Calculated properties

crystal  symmetry  case  functional  E_vac − E_CBM [eV]
C8H16FeN4Na2O4S2  P21/c  (10-1) surface, ending in 2 H (out of 3 H) over CH, half a plane of H6O4N2, S, CN, C2H, 3 H, Na2Fe, H (out of 3 H) and CH, from the bulk band edges  r2SCAN+rVV10  1.85